Simulation summary

According to HSE06, CaHg₃Cd₃O₆(OH)Cl (C2/m) has a theoretical smallest valence-to-conduction band separation at the same k-point of 1.99 eV.

According to r²SCAN, against HSE06's band edges, Ni_Cu in Cu₃TaTeS₃ (R3m) has a donor level below the CBM of 2.10 eV, a depth of the impurity acceptor level above the top of the valence band of 1.32 eV and an energy separation between the deepest defect level and the nearest band edge of 1.11 eV.

At the r²SCANh level, Y₇Al₁₆SbN₂₄ (Pm) shows a theoretical bandgap energy of 2.31 eV.

According to r2SCAN, Ni12Zn4N3 (Im-3m) (remark: the magnetic order is undecided) has a total magnetic moment per atom of 0.07 Bohr magnetons per atom.

At the G₀W₀@r²SCAN (with r²SCAN's spin-orbit coupling added) level, Ag2InBSe4 (I-4) shows a theoretical min. direct gap (G0W0, incl. SOC) of 1.61 eV and a theoretical energy of the minimum direct gap above Eg in G₀W₀ with SO coupling of 0.06 eV.

At the r2SCAN level, Ti4(CN2)N4 (Immm) shows a volume of 11.3 A^3/atom.

At the r2SCAN level, the (0001) surface of CoNi2 (P-3m1) (slab: large) shows a H₂O adsorption energy using the regularized-restored SCAN (r²SCAN) functional of -0.42 eV.

According to HSE06, SrAlGeH (P3m1) has a theoretical smallest valence-to-conduction band separation at the same k-point of 1.78 eV and a theoretical band gap in the presence of spin-orbit coupling of 1.17 eV.

At the r2SCAN level, LaY₂W₂N₇ (Cmc2₁) shows a G-modulus of 73 GPa and an E-modulus of 187 GPa.

At the r2SCAN level, Os₄Ir₅ (I4/mmm) shows a ρ of 22.48 g/cm^3, a ΔE vs. competing phases of 37 meV/atom, an E_coh of 7.54 eV/atom and an electronic DOS g(EF) of 0.80 per eV per atom.

At the r2SCAN level, VCrCo₂ (Fm3̄m) shows a ΔHf of -0.03 eV/atom.

According to RPBE, the (0001) surface of NiAg6Au17 (P-62m) has a RPBE molecular adsorption energy of H₂O of -0.11 eV.